r²SCAN+rVV10 run on non-crystalline Si3N4 with 4.3 surface NH2 and 4.3 surface NH per square nanometer, Mo(CO)6 adsorbed on a full inhibitor layer of trichloro(propyl)silane (bound by Si(nPr)Cl3 + H* → SiC3H7Cl2* + HCl; 2.6 per nm²), less one molecule per cell,, 1.16 nm² surface unit cell (remark: one patch of a glass that a learned potential made; the slab has a lower form) finished: minimum C(molecule)–Cl(inhibitor) distance = 3.40 Å, Mo height of the precursor above the pristine layer's top heavy atom = 2.1 Å, sum of the Bader net atomic charges over the adsorbed molecule = -0.03 e
r²SCAN with a full core hole run on amorphous InGaZnO4 (cooled at 3 K/ps), O atom (neighbours Ga at 1.88 Å (which has 4 O), Ga at 2.00 Å (3 O), Zn at 2.08 Å (4 O), Zn at 2.30 Å (4 O); 2.47 Å from the defect) at an O vacancy (charge 0; the missing O was bonded to 2 Ga and 2 Zn; nearest metals Ga at 1.5 Å, Zn at 1.8 Å, Zn at 1.9 Å, Ga at 2.4 Å and Zn at 3.5 Å), 1 eV broadening, energy scale calibrated to ZnO's measured peak (remark: such values missed their lab check; a learned potential made the glass) finished: photon energy at which the O K-edge absorption cross section first reaches 0.25 Mb = 532.45 eV, center of gravity of the O K-edge absorption from 528 to 548 eV = 538.27 eV, energy of the absorption maximum in the single-peaked O K-edge spectrum = 535.9 eV
r²SCAN+rVV10 run on amorphous SiO2 with 4.1 OH per nm², reaction OH* + CF3COOH → O2CCF3* + H2O, 1.45 nm² cell (remark: this method missed its lab check on barriers; one patch of a glass that a learned potential made; the slab has a lower form) finished: barrier height measured from the adsorbed state = 1.10 eV, transition-state energy referenced to the reactants at infinite separation = 0.07 eV
DD-r²SCAN run on monoclinic ZrO2 [P21/c], Ru on Zr's site, in its lowest form at each charge (remark: not checked against measurements) finished: E(0/-) - E_VBM = 3.17 eV, ∂(ε(0/-1) − E_VBM)/∂P = 17 meV/GPa, rate of change with pressure of EC − ET for the (0/-1) level = -15 meV/GPa
RPBE//rev-vdW-DF2 run on the reaction cyclo[C(CH2CH3)(SiCl3)CHCHCHCH]* → (EtCp)* + SiCl3* on Ru/Si-terminated CsCl-type RuSi(110) (remark: a much lower path may exist) finished: TS energy vs. gas-phase reactant = 2.39 eV
HSE06 (partly with r²SCAN force constants) + T-matrix and Boltzmann transport run on diamond cubic silicon, Sb_Si, defect charge +1, carrier-phonon scattering not included (remark: the same calculation in r2SCAN missed its lab check on dopants that give free carriers) finished: κL at 300 K with 1 × 10¹⁷ defects/cm³ = 173 W/mK, κ_lat(300 K) at a defect concentration of 1×10¹⁸ cm⁻³ = 167 W/mK, lattice thermal conductivity at 300 K for a defect concentration of 1 × 10¹⁹ cm⁻³ = 139 W/mK, 300 K lattice thermal conductivity at a defect density of 1E20 cm-3 = 78.6 W/mK, phonon thermal conductivity at 300 K and a defect density of 1 × 10²¹ cm⁻³ = 26.7 W/mK
CCSD(T)//ωB97X-D3(BJ) run on gaseous YCl2(NCO), name: dichloro(isocyanato)yttrium (remark: not checked against measurements) finished: ionization energy without geometry relaxation = 10.98 eV, AIE = 10.46 eV, E(neutral) − E(anion) with both at the neutral equilibrium geometry = 1.43 eV, adiabatic EA = 1.61 eV, vertical detachment energy (VDE) of the anion = 1.81 eV
PBE0-D3(BJ) run on gas-phase reaction BCl2(OMe) → BHCl2 + HCHO (remark: not checked against measurements) finished: single-step barrier height in enthalpy at 298 K = 274.7 kJ/mol, one-step activation entropy at 298 K and 1 bar = -6 J/(mol K)
ωB97M-V//ωB97X-D3(BJ) run on reaction SiH2(OSiH3)(g) + e⁻ → SiH2⁻(g) + SiH3O(g) (remark: not checked against measurements) finished: thermochemical threshold at 0 K = 3.34 eV
DFT (r2SCAN) run on Si adatom on Mo/Si-terminated A15 Mo3Si(211), without reconstruction, thermodynamically most stable termination (remark: not checked against measurements; this ideal face wouldn't be stable in equilibrium) finished: effective energy of formation at 300 °C with respect to the bulk stoichiometric crystal = -0.53 eV
RPBE + defect scattering theory run on silver (Ag) [Fm-3m, cubic], V_Ag finished: Δρ0/c in the dilute limit = 1.71 μΩ cm per at.%
rev-vdW-DF2 on r²SCAN+rVV10 geometries run on a-SiBCN containing 8 at.% H (Si28B24N54C8H10 cell), one Ne atom, in the ring of 8 Si, 3 B and 11 N atoms forming one cell's bottleneck, centered 1.97 Å from the closest atom of the undeformed glass, with a closest contact of 2.06 Å between Ne and H (remark: not checked against measurements; the glass is a bond-switching model) finished: ETS − E_gas for permeation (TS: highest point of the easiest path through the glass, gas: free-gas reference state) = 0.53 eV, diffusion activation energy ED (maximum along the most favourable pathway through the glass, measured from the most stable site) = 0.66 eV
DFT (LDA) run on Ca/O co-substituted wurtzite AlN (4.17% of cation sites Ca, 4.17% of anion sites O), zero external stress, single Al46Ca2N46O2 SQS cell, concerted ferroelectric switching via layered hexagonal geometry (remark: not checked against measurements) finished: ferroelectric switching barrier = 178.4 meV per formula unit, end-point energy difference of the switching path (final minus initial) at fixed dopant arrangement = 3.0 meV per formula unit, switched charge density along c divided by two (Ps) = 130.1 μC/cm²
DFT (r2SCAN) run on phosphorus at the Σ7 (321)[-111] symmetric tilt grain boundary in body-centered cubic molybdenum, replacing the most tightly squeezed molybdenum atom, one solute atom for every 0.93 nm² (remark: this method missed its lab check) finished: solute binding energy relative to a substitutional site in bulk Mo, negative if bound = -1.67 eV
r²SCAN on r²SCAN+rVV10 geometries run on 180° (10-10) domain wall in wurtzite AlN containing a V_Al–O_N defect complex, zigzag IDB* wall, defect with q = -2 at (0.333, 0.667, 0) + (-0.333, 0.333, 0) (non-polar parent cell, fractional), A_wall = 93 Å² per defect, flat-wall switching path (remark: not checked against measurements; uncorrected for its images' field, which can attract the wall) finished: overall migration barrier of the domain wall past the defect in the easier direction = 3.745 eV, overall energy barrier for the domain wall to pass the defect, harder direction = 3.965 eV
ωB97X-D3(BJ) run on gaseous AlMeF2⁺, doublet, cation of: difluoro(methyl)aluminium finished: net Hirshfeld charge on the Al atom = 1.02 e, Hirshfeld charge of the methyl ligand = 0.41 e, Hirshfeld partial charge on each fluorine atom = -0.22 e, Al Hirshfeld spin population = 0.19, methyl Hirshfeld spin population = 0.74, Hirshfeld spin population ρ_spin of each F = 0.04